GGA-PBEsol gives V4Fe5CoAl2 (space group I4/mmm) a mixing energy relative to V2Fe3Al and V2Co3Al in the P4/mmm structure of 1.492 meV/atom, a Poisson's ratio (Voigt–Reuss–Hill average) of 0.285, a longitudinal sound speed in the polycrystalline material of 7.271 km s⁻¹, a polycrystalline transverse sound velocity of 3.986 km s⁻¹ and an elastic-constant Debye temperature TD of 588.2 K.